Computed values

## Ga on Hf's site near the interface of amorphous HfO2 on amorphous InGaZn4O7, 1.0 Å into the amorphous HfO2 from interface 1, at a site bonded to 7 O
DFT-r2SCAN results
remark: one site in one model; a metastable level in HSE06; the glass itself may hold the carrier; includes a wider rearrangement of the stack; involves a charge at which the stack's own anions bond to each other; not converged with the cell's size; the same calculation in HSE06 missed its lab check
transition level above valence band of amorphous InGaZn4O7 (+1/0): 1.22 eV

## reaction [Cd(C<sub>2</sub>H<sub>3</sub>N<sub>3</sub>)(H<sub>2</sub>O)<sub>5</sub>]²⁺ + C<sub>2</sub>H<sub>3</sub>N<sub>3</sub> ⇌ [Cd(C<sub>2</sub>H<sub>3</sub>N<sub>3</sub>)<sub>2</sub>(H<sub>2</sub>O)<sub>4</sub>]²⁺ + H<sub>2</sub>O in aqueous solution, ligand, in any protonation state: 1,2,4-triazole
PBE0-D3(BJ)/SMD//B3LYP-D4 with 12 explicit outer waters results
remark: the same calculation in ωB97M-V/SMD missed its lab check; the method's mean absolute error on like measurements is 3.3 log units
log10 of the binding constant at 25 °C: 2.5

## corundum (alumina), Ga<sub>Al</sub>-Si<sub>Al</sub> complex, most stable geometry for each charge state
DD-r2SCAN results
remark: its two charges lie on unlike sites or axes; not checked against measurements
transition level above valence band (+1/-1): 8.49 eV
pressure coefficient of the transition level's height above the valence band (+1/-1): 34 meV/GPa
pressure coefficient of the transition level's depth below the conduction band (+1/-1): 16 meV/GPa

## [Cr(H<sub>3</sub>SiO<sub>4</sub>)<sub>2</sub>(H<sub>2</sub>O)<sub>4</sub>]+ in water, octahedral, quartet, ligand bound by 2 O, protonated at O ×6; ligand, in any protonation state: silicate
B3LYP-D4/C-PCM with 12 explicit outer waters results
mean bond length from Cr to the ligand's O: 1.917 Å
mean bond length from Cr to water: 2.046 Å
number of hydrogen bonds donated to the outer waters: 10
number of hydrogen bonds accepted from the outer waters: 5

## amorphous InGaZnO<sub>4</sub> surface model (OH coverage = 6.9 nm⁻²), band of the Ga-O stretch of OH bonded to Ga (one mode per cell) at the reacting site after the step O-H* + Si(OEt)4 → O-Si(OEt)3* + EtOH, 1.2 nm² per periodic cell
r2SCAN+rVV10 results
remark: not checked against measurements; one small patch, and a learned potential made the glass; the product may have lower forms
infrared intensity (per cell, field normal to the surface): 15 km/mol

## polar orthorhombic (Pca21) HfO2 with Y on 6.25% of the cation sites and compensating vacancies on 1.56% of the O sites, (111) film at -1% biaxial strain, one quasi-random Hf30Y2O63 cell, lowest unconstrained path found for polarization reversal in 32 formula units
DFT-r2SCAN results
remark: not checked against measurements
switching barrier: 35.2 meV per formula unit

## H-terminated Ge(100)-(2×1) (one H on each dimer atom) after adsorption of 18.8 O per nm², reaction H2O(g) → O(surface) + H2(g), 1.28 nm² slab cell
RPA@PBEsol//r2SCAN+rVV10 results
remark: r2SCAN+rVV10 missed its lab check on metals; a rebuilt layer, which a real surface needn't reach
mean reaction energy (from zero up to this coverage): -0.20 eV

## interstitial H near the interface of pseudomorphic Ge on Si(001), 5.8 Å into the Ge from interface 1, bonded to 2 Ge at charge +1, bonded to 1 Ge at charge -1
HISS results
remark: one site in one model; a metastable level in HSE06; a charge may be bound only by the small cell; the same calculation in HSE06 missed its lab check
transition level above valence band of Ge (+1/0): 0.45 eV